DFT results

[PBEsol] β-Si3N4(0001) with 6.0 NH2 and 6.0 NH per nm², band of the N-H stretch of weakly hydrogen-bonded NH bonded to two Si (3 modes per cell) at the reacting site before the step N-H* + HfI4 → N-HfI3* + HI, 1.5 nm² cell: ⟨d⟩ of the stretching bonds = 1.040 Å
[rev-vdW-DF2] hydroxylated α-Al2O3(0001), with 15.3 bridging OH per nm², band of the O-H stretch of hydrogen-bonded OH bonded to two Al (the lower in wavenumber of 2 such; 2 modes per cell) at the reacting site before the step O-SiMe3* + TiCl4 → O-TiCl3* + SiMe3Cl (earlier: SiMe3(NMe2) binds at O-H and loses NMe2 as HNMe2), 1.4 nm² cell: ⟨d⟩ of the stretching bonds = 0.985 Å
[rev-vdW-DF2] OH-terminated α-cristobalite SiO₂(101) with 4.9 single Si-OH groups per nm², band of the Si-O stretch of OH bonded to Si (mixed with the motion of the slab's own bonds; 4 modes per cell) at the reacting site after the step In-O-H* + HfCl4 → In-O-HfCl3* + HCl (earlier: InMe3 binds at O-H and loses Me as CH4, then H2O replaces the grafted group's Me with OH, releasing CH4 (twice)), A_cell = 1.6 nm² (remark: the product may have lower forms): ⟨d⟩ of the stretching bonds = 1.633 Å
[PBEsol] Si(110) slab with H atoms on the remaining surface sites, band of the Ge-Si stretch of SiH2 bonded to Cl and Ge (one mode per cell) at the reacting site after the step SiH2Cl2(g) → SiH2Cl* + Cl* (at two bonded surface atoms (bare Ge and bare Ge)), A_cell = 1.3 nm² (remark: the product may have lower forms): ⟨d⟩ of the stretching bonds = 2.393 Å
[PBEsol] clean (001) surface of Si₀.₅Ge₀.₅, 2×1-reconstructed, band of the Si-H stretch of SiH2 bonded to C and Si (2 modes per cell) at the reacting site after the step SiH3CH3(g) → SiH2CH3* + H* (at the two atoms of one dimer (bare Si and bare Si)), A_cell = 2.5 nm² (remark: the product may have lower forms): ⟨d⟩ of the stretching bonds = 1.503 Å
[PBEsol] Ir(111), with a quarter layer of O in fcc hollows (2×2), band of the C-H stretch of CH bonded to two C and Ru (the lower in wavenumber of 2 such; one mode per cell) at the reacting site after the step RuCp2 → C10H9Ru* + H* (RuCp2 dissociates at a C-H bond of a ring), 1.0 nm² cell (remark: the product may have lower forms): ⟨d⟩ of the stretching bonds = 1.099 Å
[PBEsol] amorphous InGaZnO4 with 6.9 OH per nm², band of the O-H stretch of OH bonded to Ga and Mo (one mode per cell) at the reacting site before the step O-MoO2Cl* + H2O → O-MoO2(OH)* + HCl (earlier: MoO2Cl2 binds at O-H and loses Cl as HCl), 1.2 nm² cell (remark: one small patch, and a learned potential made the glass): ⟨d⟩ of the stretching bonds = 0.972 Å
[r2SCAN+rVV10] Ru(0001) + 1/4 ML O (hcp hollows, 2×2), band of the antisymmetric C-H stretch of CH3 bonded to Pt (4 modes per cell) at the reacting site after the step Pt(MeCp)Me3 → Pt(MeCp)Me2* + Me*, A_cell = 1.0 nm² (remark: the product may have lower forms): ⟨d⟩ of the stretching bonds = 1.092 Å, k_∥ (Cartesian, interatomic, along the bond) = 30.5 eV/Å²
[PBEsol] bare TiN(100), band of the Mo-Cl stretch of Cl bonded to Mo and Ti (mixed with the motion of the slab's own bonds; 2 modes per cell) at the reacting site after the step MoO2Cl2 → MoO2Cl* + Cl*, 1.2 nm² cell (remark: the product may have lower forms): ⟨d⟩ of the stretching bonds = 2.380 Å
[r2SCAN+rVV10] sphalerite-type ZnS(110) with a 2:1 mix of molecular and dissociated (SH + H) H₂S, totaling one molecule per surface Zn, band of the S-H stretch of weakly hydrogen-bonded SH bonded to Zn (one mode per cell), A_cell = 1.2 nm²: ⟨d⟩ of the stretching bonds = 1.349 Å, k_∥ (Cartesian, interatomic, along the bond) = 23.6 eV/Å², hydrogen-to-sulfur distance in the hydrogen bond = 2.54 Å
[PBEsol] clean (110) surface of molybdenum, band of the symmetric W-F stretch of F bonded to Mo and W (one mode per cell) at the reacting site before the step WF4* → WF3* + F* (earlier: WF6 dissociates at its bond to F, then the fragment gives F to the face), A_cell = 1.1 nm²: ⟨d⟩ of the stretching bonds = 1.965 Å
[rev-vdW-DF2] Ge(100)-(2×1), with one OH and one H on each dimer, and every OH on the same side of the row, band of the antisymmetric Si-C stretch of CH3 bonded to Si (mixed with the rock of CH3 bonded to Si; one mode per cell) at the reacting site after the step O-H* + SiMe3(NMe2) → O-SiMe3* + HNMe2, 1.3 nm² cell (remark: the product may have lower forms): ⟨d⟩ of the stretching bonds = 1.873 Å